{"compound": "AgBF4(100) surface", "space_group": "Pnma, no. 62", "system": "top layer F, then 2 F (out of 3 F), B, F (out of 3 F), Ag and F, from the bulk band edges", "method": "r2SCAN", "electron affinity χ [eV]": 5.55}
{"compound": "rock salt SnSe(110) surface", "space_group": "Fm-3m, no. 225", "system": "top layer half a plane of SnSe, then SnSe", "method": "r2SCAN+rVV10", "perpendicular relaxation of the outermost tin atoms away from the slab's central plane [Å]": -0.07, "perpendicular relaxation of the outermost selenium atoms away from the slab's central plane [Å]": 0.00}
{"compound": "TaCu2LaBa2O8(102) surface", "space_group": "P4/mmm, no. 123", "system": "top layer half a plane of LaO, then O", "method": "r2SCAN", "sphere-integrated magnetisation of the outermost copper atoms [μ_B]": 0.20}
{"compound": "bixbyite In2O3", "system": "interstitial Zn (Zn_i) diffusion, q=+2", "method": "r2SCAN", "remark": "this method missed its lab check", "3D migration barrier [eV]": 0.45}
{"compound": "AgInxAs1−xSe2 (x = 0.75)", "space_group": "R-3m, no. 166", "system": "chemically disordered alloy", "method": "r2SCAN", "heat of mixing [meV atom⁻¹]": -8.3, "alloy interaction parameter [eV per shared site]": -0.178, "mass density [g/cm³]": 6.89, "excess volume over the linear Vegard interpolation between end members [%]": 0.3}
{"compound": "Ho3TbS6", "space_group": "P21/m, no. 11", "system": "vacant Ho site (VHo), site 2e at 0.16 0.25 0.58", "method": "r2SCAN with HSE06 band edges", "remark": "4f levels left out", "(+/-) thermodynamic transition level above the valence band edge [eV]": 0.82, "(+/-) thermodynamic transition level below the conduction band edge [eV]": 1.08, "(-/3-) thermodynamic transition level above the valence band edge [eV]": 1.07, "(-/3-) thermodynamic transition level below the conduction band edge [eV]": 0.83}
{"compound": "4H-RhBaO3(10-11) surface", "system": "top layer BaO2 (out of BaO3), then Ba", "method": "r2SCAN", "WF [eV]": 3.48}
{"compound": "CaF2", "space_group": "Fm-3m", "system": "La on Ca's site next to interstitial H", "method": "r2SCAN", "remark": "the host may rearrange around La_Ca–H_i(-1); the host may rearrange around La_Ca–H_i(-2)", "(-/2-) thermodynamic transition level above the valence band edge [eV]": 8.25}
{"compound": "GaInZn2Sc4(0001) surface", "space_group": "R-3m, no. 166", "system": "top layer Sc, then Ga", "method": "r2SCAN", "WF [eV]": 2.85}
{"compound": "NbNdNaKO5(101) surface", "space_group": "P4/nmm, no. 129", "system": "top layer Na, then 2 O", "method": "r2SCAN", "surface energy per unit area [J/m2]": 0.66}
{"compound": "NaPO3", "space_group": "P-1, no. 2", "system": "C at the O position (CO), site 2i at 0.13 0.91 0.24", "method": "r2SCAN with HSE06 band edges", "full width at half maximum of the emission band at 300 K for hole capture at charge -1 [eV]": 0.81}
{"compound": "double perovskite OsBa2LiO6", "method": "r2SCAN", "formation energy per atom [eV/atom]": -2.25}
{"compound": "3C-SiC", "system": "interstitial Co (Co_i) diffusion, q=0, unpaired electrons: 1", "method": "r2SCAN", "remark": "this method missed its lab check", "3D migration barrier [eV]": 2.58}
{"compound": "FeB-type TiSi", "space_group": "Pnma", "system": "dilute Ba solute", "method": "r2SCAN", "remark": "it replaces Ti; with a chemical potential of -1.54 eV for the replaced atom", "dissolution energy from the elemental solute [eV]": 5.19}
{"compound": "MoCrSr2O6(111) surface", "space_group": "C2/m, no. 12", "system": "top layer 2 O, then O, from the bulk band edges", "method": "r2SCAN+U", "ionization energy [eV]": 4.53}
{"compound": "cubic TiBaO3(100) surface", "system": "top layer TiO2, then BaO, from the bulk band edges", "method": "HSE06", "ionization energy [eV]": 7.70}